First-principles data

Task: estimate the DFT (r2SCAN) result for KYBeF6 [P21/m].
Answer: κ<sub>L</sub> along a at room temperature (BTE, r2SCAN) 1.21 W/m·K, κ<sub>L</sub> along b at room temperature (r2SCAN, phonon BTE) 1.51 W/m·K, κ<sub>L</sub>,c(300 K) from DFT (r2SCAN) + phonon BTE 1.02 W/m·K, r2SCAN BTE mean free path Λ<sub>50</sub> at 50% thermal conductivity accumulation at room temperature 1.4 nm, κ<sub>L</sub> (avg., isotopically pure, 300 K, r2SCAN-BTE) 1.24 W/m·K and four-phonon (4ph) share of scattering among the phonons responsible for heat transport at room temperature from the Peierls–Boltzmann equation in r2SCAN 27.9 %

Q: What does DFT (r2SCAN) give for Sr<sub>3</sub>Sc(BO<sub>3</sub>)<sub>3</sub> [No. 148]?
A: The κ<sub>L</sub> along a at room temperature (BTE, r2SCAN) is 1.78 W/m·K, the κ<sub>L</sub> along b at room temperature (r2SCAN, phonon BTE) is 1.78 W/m·K, the κ<sub>L</sub>,c(300 K) from DFT (r2SCAN) + phonon BTE is 2.34 W/m·K, the r2SCAN BTE mean free path Λ<sub>50</sub> at 50% thermal conductivity accumulation at room temperature is 13.9 nm, the κ<sub>L</sub> (avg., isotopically pure, 300 K, r2SCAN-BTE) is 1.98 W/m·K and the four-phonon (4ph) share of scattering among the phonons responsible for heat transport at room temperature from the Peierls–Boltzmann equation in r2SCAN is 9.1 %.

Task: estimate the r2SCAN+rVV10 result for LaOI [P4/nmm].
Answer: κ<sub>L</sub> along a at room temperature (BTE, r2SCAN) 8.52 W/m·K, κ<sub>L</sub> along b at room temperature (r2SCAN, phonon BTE) 8.52 W/m·K, κ<sub>L</sub>,c(300 K) from DFT (r2SCAN) + phonon BTE 1.15 W/m·K, r2SCAN BTE mean free path Λ<sub>50</sub> at 50% thermal conductivity accumulation at room temperature 32.4 nm, κ<sub>L</sub> (avg., isotopically pure, 300 K, r2SCAN-BTE) 6.06 W/m·K and 4-phonon to total scattering rate ratio τ<sub>4ph</sub>⁻¹/τ<sub>tot</sub>⁻¹ for heat-carrying modes at room temperature (r2SCAN with dispersion correction) 9.5 %

Task: estimate the r2SCAN+rVV10 result for TiGeTe<sub>4</sub> [No. 36].
Answer: κ<sub>L</sub> along a at room temperature (BTE, r2SCAN) 6.25 W/m·K, κ<sub>L</sub> along b at room temperature (r2SCAN, phonon BTE) 0.89 W/m·K, κ<sub>L</sub>,c(300 K) from DFT (r2SCAN) + phonon BTE 2.20 W/m·K, r2SCAN BTE mean free path Λ<sub>50</sub> at 50% thermal conductivity accumulation at room temperature 33.7 nm, κ<sub>L</sub> (avg., isotopically pure, 300 K, r2SCAN-BTE) 3.18 W/m·K and four-phonon (4ph) share of scattering among the phonons responsible for heat transport at room temperature from the Peierls–Boltzmann equation in r2SCAN 8.0 %